formula & space group & case & functional & remark & result \\
\hline
SrAg2SnS3Se & P1 & V substituting for Sn, 1 in 4 & PBE0-1/3 & - & computed energy separation between the highest filled and lowest empty states 2.035 eV; net spin magnetization integrated over the cell 1 μ_B; largest local magnetic moment (spin contribution) 1.033 μ_B \\
Zr2NiS4 & Cm & neutral Ni-on-S antisite (site 2 of 4), 35-atom cell, from the pure elements & WC & doubtful: it includes the strain energy of another functional's geometry & ΔE$_f$ 4.21 eV \\